| compound | system | method | average barium–oxygen bond length [Å] | average barium–boron bond length [Å] | shortest nonbonded H...H distance between molecules [Å] | min. intermol. B-H dist. [Å] | min. intermol. C-H dist. [Å] |
|---|---|---|---|---|---|---|---|
| solid Ba(diglyme)(C2H12B2N)2 (C2H12B2N has SMILES [BH3-][N+]([BH3-])(C)C) | molecular crystal, space group Pnma, 4 formula units per primitive cell, hypothetical packing copied from the Ca analogue | rev-vdW-DF2 | 2.768 | 3.147 | 2.05 | 2.76 | 2.83 |